DFT results

NO on 1 ML OH-capped 4H-SiC(0001) (one OH atop each top Si) (coverage 1.02 × 10¹⁴ cm⁻², molecular state) was studied in ωB97M-V//r²SCAN+rVV10 (remark: not checked against measurements; an idealized termination), where its adsorption energy (negative if bound) equals -0.15 eV.
Within RPBE//rev-vdW-DF2, AlBr adsorbed on W(110) (remark: the same calculation in rev-vdW-DF2 missed its lab check) is found to have an adsorption energy E_ads (negative = bound) of -2.53 eV and a formation energy with Al(s), HBr(g) and H2(g) as reference states of -2.22 eV.
Within ωB97M-V//r²SCAN+rVV10, CH4 adsorbed on Cl-terminated Si(100)-(2×1) with one Cl per dimer atom (coverage 0.85 × 10¹⁴ cm⁻², molecular state) (remark: not checked against measurements) is found to have an adsorption energy (negative if bound) of -0.12 eV.
Within r²SCAN+rVV10, acetic acid adsorbed on amorphous Si2N2O with 1.7 NH2, 3.4 OH and 3.4 NH per nm² (coverage 0.85 per nm², intact) (remark: not checked against measurements; one small patch, and a learned potential made the glass; the surface is metastable, as it has a lower form) is found to have an adsorption energy (negative if bound) of -1.05 eV.
WCl5 on clean MgO(100) (coverage 0.71 × 10¹⁴ cm⁻², molecular state) was studied in ωB97M-V//r²SCAN+rVV10 (remark: not checked against measurements; a bond of the surface opens), where its adsorption energy (negative if bound) equals -3.19 eV.
Within rev-vdW-DF2//r²SCAN+rVV10, SiMe3(NMe2) adsorbed on α-cristobalite SiO2(101) with 4.9 single silanols per nm² (coverage 0.61 per nm², intact) (remark: the same calculation in r2SCAN+rVV10 missed its lab check) is found to have an adsorption energy (negative if bound) of -0.97 eV.
TiBr4 on Si-terminated TiSi(210) (b < c < a setting) was studied in rev-vdW-DF2 (remark: this method missed its lab check), where its adsorption energy E_ads (negative = bound) equals -2.52 eV and its formation energy with Ti(s), HBr(g) and H2(g) as reference states equals -7.41 eV.
Within rev-vdW-DF2//r²SCAN+rVV10, Zr(NEtMe)4 adsorbed on β-Si3N4(0001) with 6.0 F and 6.0 NH per nm² (coverage 0.67 per nm², intact) (remark: not checked against measurements) is found to have an adsorption energy (negative if bound) of -0.63 eV.